Pb5S4Se (C2/m), neutral Pb vacancy (site 1 of 3), 30-atom cell, from the pure elements by PET-OMAD-S (machine-learned potential) → defect formation enthalpy ΔHf 1.76 eV
monoclinic HfTi₃O₈ (P2), neutral vacancy on the Ti sublattice (site 2 of 3), 24-atom supercell, referenced to the pure elements by PBE → defect formation enthalpy ΔHf 14.98 eV
trigonal Ga₃Al₃P₂As₄ (P3m1), neutral vacancy on the P sublattice (next to 1 Al and 3 Ga), 36-atom supercell, referenced to the pure elements by PET-OMat-S (machine-learned potential) → defect formation enthalpy ΔHf 3.27 eV
WMo3S6Se2 (P-6m2), neutral Mo vacancy (site 2 of 2), 36-atom cell, from the pure elements by PBE (remark: doubtful: it includes the strain energy of another functional's geometry) → defect formation enthalpy ΔHf 6.55 eV
trigonal InAs (P3m1), neutral As-on-In antisite, As-rich environment, 36 atoms per supercell by PET-OMat-S (machine-learned potential) → defect formation enthalpy ΔHf 0.92 eV
cubic NbGe₃ (Pm-3n), neutral Ge-on-Nb antisite, Nb-rich environment, 32 atoms per supercell by r2SCAN → defect formation enthalpy ΔHf 0.68 eV
HfO2 (Pca21), neutral Li interstitial, 24-atom cell, Hf-rich by LDA (remark: doubtful: it includes the strain energy of another functional's geometry) → defect formation enthalpy ΔHf 1.49 eV
trigonal GaAlPSb (P3m1), neutral P-on-Ga antisite, 36-atom supercell, referenced to the pure elements by PBE (remark: doubtful: it includes the strain energy of another functional's geometry) → defect formation enthalpy ΔHf 2.00 eV
rhombohedral Nb₂MnCoSb₂ (R3m), neutral vacancy on the Nb sublattice (10-fold site), 24-atom supercell, referenced to the pure elements by PET-OMat-S (machine-learned potential) → defect formation enthalpy ΔHf 1.81 eV
rhombohedral Mn₂SSe (R-3m), neutral Se-on-Mn antisite, 28-atom supercell, referenced to the pure elements by PBEsol (remark: doubtful) → defect formation enthalpy ΔHf 1.16 eV
trigonal VMoS₂Se₂ (P3m1), neutral vacancy on the vanadium sublattice, 24-atom supercell, referenced to the pure elements by PBE+D3(BJ) → defect formation enthalpy ΔHf 4.25 eV
WTiSe4 (P-6m2), neutral Se vacancy (next to 3 Ti), 24-atom cell, from the pure elements by rev-vdW-DF2 → defect formation enthalpy ΔHf 1.49 eV
monoclinic W₂Mo₂GeSi₇ (Pm), neutral vacancy on the Si sublattice (site 7 of 7), 24-atom supercell, referenced to the pure elements by PET-OMAD-S (machine-learned potential) → defect formation enthalpy ΔHf 2.43 eV
In2SbAs (P-4m2), neutral As interstitial, 32-atom cell, from the pure elements by SevenNet-l3i5 (machine-learned potential) → defect formation enthalpy ΔHf 1.50 eV
trigonal TaPtSe₄ (P-3m1), neutral Pt self-interstitial, 24-atom supercell, referenced to the pure elements by optB88-vdW (remark: doubtful: it includes the strain energy of another functional's geometry) → defect formation enthalpy ΔHf 1.32 eV
cubic ZnIn₂S₄ (Fd-3m), neutral Li interstitial defect, 28-atom supercell, referenced to the pure elements by PBE+D3(BJ) (remark: doubtful: it includes the strain energy of another functional's geometry) → defect formation enthalpy ΔHf -0.86 eV